When trigonal Pb3HfTiMnO9 (space group P3m1) is calculated with DD-r2SCANH, the computed band gap is 2.84 eV.
We ran PBEsol+SOC on tetragonal UCu2Sn2 (space group P4/nmm) and found that its computed band gap is 0.00 eV.
We ran DSH on orthorhombic CdAl2O4 (space group Imma) (+4.5% biaxial strain in the (001) plane, other dimensions held) and found that its computed band gap is 4.65 eV.
We ran DFT-HSE06 on hexagonal NiCu6Ge (space group P-6m2) and found that its computed band gap is 0.00 eV.
We ran r2SCAN+rVV10 on monoclinic SrVI4 (space group P2/m) and found that its computed band gap is 1.97 eV.
We ran DFT-r2SCAN on cubic Ca8Co (space group Fm-3m) (+1.5% uniaxial strain along [110]) and found that its computed band gap is 0.00 eV.
We ran AM05 on rhombohedral ordered Hg0.8Zn0.2Se0.2Te0.8 (space group R3m) and found that its computed band gap is 0.00 eV.
We ran HSE06+D3(BJ) on trigonal TiPt2SSe5 (space group P3m1) (+3% biaxial strain in the (0001) plane) and found that its computed band gap is 0.00 eV.